Formula & Space group & Method & DOS(E_F) [per eV per atom] \\
\hline
Ba5SrZn6 & Cmmm & r2SCAN meta-GGA & 0.68 \\
Mg4Ir & I4/m & r2SCAN meta-GGA & 0.35 \\
cubic dinickel phosphide & Fm-3m, cubic & r2SCAN meta-GGA & 0.76 \\
CoNiPt2 & Cmmm & r2SCAN meta-GGA & 0.70 \\